Calculated properties

HSE06 hybrid DFT run on zincblende zinc sulfide finished: calculated minimum vertical gap between the valence and conduction bands = 3.28 eV, calculated density = 4.05 g/cc, ΔE vs. competing phases = -604 meV per atom [experiment: band gap 3.6 eV (sphalerite, at Γ), density 4.1 g/cm³ (zinc blende, average for mineral)]
r2SCAN meta-GGA run on GeO8Zr3 [P-43m, No. 215] finished: bulk modulus B_0 = 237 GPa
r2SCAN meta-GGA run on rhombohedral bismuth ferrite (remark: without LO-TO splitting) finished: top zone-centre optical mode = 630 cm⁻¹ [experiment: highest zone-centre phonon 525 cm⁻¹ (rhombohedral R3c, bulk sample, E mode, Raman spectroscopy)]
HSE06+D3 run on CuAsSe2 [Pnma] finished: total magnetic moment per atom = 0.00 μB per atom